Computed values

According to DFT (PBEsol), tetragonal Sn2GeSi in P-4m2 (-0.5% biaxial strain in the (001) plane) has a volume of 28 A^3/atom.